First-principles data

orthorhombic ordered WSe1.5Te0.5 (space group Pmc2_1, orthorhombic) by PET-OMat-S+D3(BJ) (machine-learned potential) -> lowest zone-center optical phonon frequency (negative if imaginary) 20.70 1/cm
trigonal TiSi5C6 (space group P3m1, trigonal), P atom occupying a Si lattice site (PSi) (site 1 of 5), 6.67% P by PBEsol -> a-axis length 3.101 Å, lattice parameter c 15.44 Å, ⟨d⟩ from the doped site to its 4 NNs 1.827 Å, relative change in mean atomic volume -0.372 %
W2ReS6 (space group Cm) by rev-vdW-DF2 (remark: doubtful) -> electronic DOS in a window of about ±0.4 eV centered on the Fermi energy 0.408 states/eV per atom
trigonal C2Si (space group P3m1, trigonal), (11-20) surface plane, 5.9 Å film by LDA -> ionization potential 5.37 eV